DFT results

crystal	symmetry	case	theory	result
Au3Ag3Sn2	Pmm2, No. 25	at 2.5 GPa	DFT-PBEsol	first-shell Sn bond distance (max.) 3.034 angstrom; volume change -2.263 %
SnSi2Ge3	Imm2	+0.5% uniaxial strain along [001]	DFT-r2SCAN	first-shell Sn bond distance (max.) 2.646 angstrom; average strain perpendicular to the loading direction -0.133 %
Hf4ZnSn	C2/m, No. 12	-1.5% biaxial strain in the (001) plane	DFT-PBEsol	first-shell Sn bond distance (max.) 3.591 angstrom; ε_zz (z normal to the (001) plane) 1.787 %
orthorhombic SnSe	Pnma, No. 62	-	rev-vdW-DF2	first-shell Sn bond distance (max.) 2.826 angstrom